| compound | system | functional | remark | result |
|---|---|---|---|---|
| hydroxylated α-Al₂O₃(0001) (15.3 bridging OH per nm²) with adsorbed HF | coverage 0.73 × 10¹⁴ cm⁻², molecular state | r²SCAN+rVV10 | - | deformation energy of the surface 0.12 eV; deformation energy of the adsorbate 0.24 eV; interaction energy of the deformed adsorbate and surface -1.31 eV; nonlocal dispersion term of the adsorption energy -0.08 eV; zero-point energy change on adsorption 0.07 eV; highest harmonic wavenumber of the adsorbate 2282 cm-1 |
| underdense amorphous InGaZnO₄ of density 5.53 g/cm³ | O atom (bonded to 1 In, 1 Ga and 1 Zn at 1.87 to 2.05 Å), defect-free, melt-quenched sample 1 | HSE06 on r²SCAN geometries | such values missed their lab check; a learned potential made the glass | quadrupole coupling C_Q of ¹⁷O -2.45 MHz |
| aqueous oxidation of the Si-H bond of Si(SiH3)(CH3)(OH)-H (a cluster model of silicon with carbon) by peracetic acid | microsolvated by 3 additional waters, etchant at 1 mol L⁻¹, alternative to the lowest-energy path found, oxidation in a single step | ωB97M-V/C-PCM//B3LYP-D4 | this method missed its lab check; probably too high, as this functional overestimates saddles with a long O-O bond | Gibbs energy barrier at 25 °C (largest rise from the reactants or any minimum reached first) 127.5 kJ/mol |
| dissociation of adsorbed SiF₂I into SiFI* and F* on Si-terminated CoSi₂(111) | - | harmonic transition-state theory on r²SCAN+rVV10//rev-vdW-DF2 | the same calculation in rev-vdW-DF2 missed its lab check on barriers | log10 of the forward rate constant in s⁻¹ (200 °C) 7.0; log10 of the forward rate constant in s⁻¹ (300 °C) 8.0; log10 of the forward rate constant in s⁻¹ (400 °C) 8.7; log10 of the backward rate constant in s⁻¹ (300 °C, per site at unit coverages) 10.5 |